Calculated properties

formula; space group; case; functional; G0W0 quasiparticle band gap including spin-orbit coupling (r2SCAN starting point) [eV]; conduction band edge spin splitting (r2SCAN+G0W0 with SOC) [eV]; onset of unoccupied d states measured from the conduction band bottom (G0W0+SOC, r2SCAN starting point) [eV]
nickel oxide (NiO); No. 225; start: r²SCAN; spin-polarised G₀W₀@r2SCAN (with r2SCAN+U's spin-orbit coupling added); 3.65; 0.00; 0.23